DFT results

Calculations on InGa5N4As2 (space group #8) with r2SCAN meta-GGA yield a lattice constant a of 13.00 Å, a lattice constant b of 3.508 Å and a lattice constant c of 8.355 Å.

Calculations on the ZrNb2Mo2(001) surface (space group #63) (slab thickness = 7.0 Å) with BEEF-vdW yield a density of states within about 0.2 eV of the Fermi level of 1.239 states/eV per atom.

Calculations on a thin (110)-oriented layer of zirconium oxide (ZrO2) (thickness: approx. 7 Å) with mBEEF yield an ionization potential of 6.21 eV.

Calculations on Fe-site Ru in MnFe2Al (space group #139) (substituted fraction x = 1/16) with PBEsol+DMFT yield a largest lasting moment of a d shell in the paramagnet of 2.374 μB and a largest instantaneous moment of a d shell of 2.822 μB.